Within r2SCAN, the Si–Zn complex (SiGa–ZnGa) in gallium nitride (GaN) (charge 0, C1 symmetry, local vibrational mode: the 8th highest of 8, in a phonon gap) is found to have a kinetic energy distribution (KED) fraction for one zinc atom in the vicinity of the defect of 0.03 and a polar angle θ of the displacement relative to c (defect Si) of 79 degrees.